First-principles data

According to G0W0@r2SCAN, before the exciton, Ca2Hf3O8 [C2/m] has a calculated fundamental gap from G0W0 without electron–hole interaction of 6.64 eV.
At the G0W0@r2SCAN, before the exciton level, ordered Hg0.25Zn0.75Te [Pmn21] shows a calculated fundamental gap from G0W0 without electron–hole interaction of 1.81 eV.